## Mo(110) with a terrace Cl density of 5.4 per nm², etch step *MoOCl2 + *Cl → MoOCl3(g) (the Mo is an adatom, and takes Cl from the terrace), A = 1.12 nm² per surface cell
rev-vdW-DF2//r2SCAN+rVV10 results
remark: not checked against measurements; a structure isn't fully relaxed
reaction energy with the products still adsorbed: 0.26 eV

## bare Ru(0001), reaction [C2H5S]* + HfCl4 → Cl* + [C2H5S]HfCl3 at a full inhibitor layer of diethyl sulfide (bound by Et2S → C2H5S* + C2H5*; 2.5 per nm²), 1.57 nm² cell
rev-vdW-DF2//r2SCAN+rVV10 results
remark: not checked against measurements; the separated products may be too high
reaction energy from the separated reactants to the separated products: 1.10 eV